DFT results

ZnO, Sb at the Zn position
functional: r2SCAN with HSE06 band edges
remark: the host's gap may be too narrow
transition level above valence band (+2/+1): 1.32 eV
transition level below conduction band (+2/+1): 1.23 eV